Calculated properties

## gallium indium nitride (Ga2InN3) in R3, #146, uniaxial [0001] strain of +0.8%
GGA-PBEsol results
effective mass of electrons: 0.10 m_e

## zircon-type gadolinium vanadate
GGA-PBE results
net magnetization: 1.17 μ_B/atom

## SnGeSi4As8 in Pm, #6
r²SCAN+D3(BJ) results
density of electronic states g(E) within roughly 0.4 eV on either side of the Fermi level: 0.243 states/eV per atom

## Ga4P2AsSb in P-42m
SCAN results
theoretical energy band gap: 0.55 eV

## scandium indium nitride (Sc2InN3) in I4/mmm, #139
PET-OMAD-S (machine-learned potential) results
elastic stiffness c44: 121.9 GPa
Poisson's ratio (Voigt–Reuss–Hill average): 0.236
longitudinal sound velocity vl (polycrystalline): 7.766 km/s
polycrystalline shear wave velocity: 4.565 km/s
ΘD (elastic): 664.8 K

## intermetallic SrAl4 in I4/mmm, #139
GGA-PBE results
c-axis resistivity scaling figure of merit (ρ0λ): 58.40 10⁻¹⁶ Ω m²

## ScTlSeTe in R3m, #160
r2SCAN meta-GGA results
remark: doubtful: it includes the strain energy of another functional's geometry
ΔEf: -1.27 eV/atom

## sodium lithium chromium fluoride (Na2LiCrF6) in Fm-3m, #225
r2SCAN meta-GGA results
max. atomic spin moment ms: 2.850 μB

## palladium platinum silicide (Pd4Pt2Si3) in Amm2, #38
r²SCAN+rVV10 results
density of electronic states g(E) within roughly 0.2 eV on either side of the Fermi level: 0.192 states/eV per atom

## Cd2Zn3Se2Te3 in R3m
r2SCAN meta-GGA results
mean atomic volume: 28.7 Å3/atom

## InSi2VO8 in I-4m2, #119
vdW-DF-C09 results
mean atomic volume: 10.2 Å3/atom

## intermetallic Ag2Bi in R-3m, #166, lattice fixed to that of Ag2In
r2SCAN meta-GGA results
density of electronic states g(E) within roughly 0.2 eV on either side of the Fermi level: 0.278 states/eV per atom
average electron speed at the Fermi level: 12.52 10⁵ m/s

## VPtNi in Imm2, -1% uniaxial strain along [100]
SCAN results
theoretical energy band gap: 0.00 eV

## CdZnSn4O10 in Amm2, +2% biaxial strain in the (010) plane
r2SCAN meta-GGA results
maximum distance from Cd to its first-shell neighbors: 2.500 Å
ε⊥ (normal to the (010) plane): -1.939 %

## GeSi4C7 in P-6, #174
PBE+D3(BJ) results
mean atomic volume: 12.8 Å3/atom

## VGe2As, isolated sheet, biaxially strained in plane by +0.5%
r²SCAN+rVV10 results
remark: doubtful
E_vac − EF: 4.60 eV

## CsCl-type cobalt aluminide, at p = 6 GPa
r2SCAN meta-GGA results
mean atomic volume: 11.0 Å3/atom

## magnesium zinc sulfide (Mg5ZnS6) in C2/m, #12, uniaxial [100] strain of +1%
HSE06@PBE results
theoretical energy band gap: 2.82 eV

## ordered Sn0.25Ge0.75O2 in P3m1, #156
MACE-MPA-0 (machine-learned potential) results
ΔEf: -1.58 eV/atom

## MgCdZn4O6 in P3m1
DFT-LDA results
remark: doubtful: it includes the strain energy of another functional's geometry
ΔEf: -1.71 eV/atom

## titanium zirconium oxide (TiZr2O6) in C222, #21
HSE06 hybrid DFT results
theoretical minimum direct band gap: 5.988 eV

## tungsten molybdenum silicide (W2MoSi6) in C222, #21
GGA-PBE results
maximum distance from Mo to its first-shell neighbors: 2.696 Å

## ordered Mg0.5Zn0.5O in R-3m, #166, uniaxial [0001] strain of +3%
optB88-vdW results
strain energy Es: 7.842 meV/atom
axial stress under uniaxial loading (tensile positive): 8.585 GPa

## BaCdPF in P4/nmm, #129
GGA-PBE results
theoretical minimum direct band gap: 1.151 eV

## tantalum niobium vanadium carbide (TaNb2VC2) in Cm, #8, uniaxial [100] strain of +2.4%
GGA-PBEsol results
density of electronic states g(E) within roughly 0.2 eV on either side of the Fermi level: 0.420 states/eV per atom

## PbI2 (lead(II) iodide), isolated sheet, biaxially strained in plane by -1%
PBE+D3(BJ) results
E_vac − E_CBM: 3.68 eV

## lead calcium titanium oxide (PbCaTi2O6) in R3m, #160
MACE-MPA-0 (machine-learned potential) results
lowest zone-center optical phonon frequency (negative if imaginary): -140.5 1/cm

## GeSi2 in I-4m2, +2% uniaxial strain along [001]
GGA-PBE results
mean atomic volume: 21.6 Å3/atom

## ordered Sn0.5Ge0.5S in P4/nmm, #129
DFT-LDA results
mean atomic volume: 22.0 Å3/atom

## hafnium zirconium niobium oxide (HfZrNb2O8) in Pmm2, #25, (001) biaxial strain, ε = +1.5%
GGA-PBE results
mean atomic volume: 11.3 Å3/atom

## GaAlNSb in R3m, #160
revTPSS results
remark: doubtful
density of electronic states g(E) within roughly 0.2 eV on either side of the Fermi level: 0.340 states/eV per atom

## SnPt2S2Te3Se, sheet, +2.4% uniaxial strain along a shortest lattice vector, other dimensions held
GGA-PBEsol results
theoretical energy band gap: 1.21 eV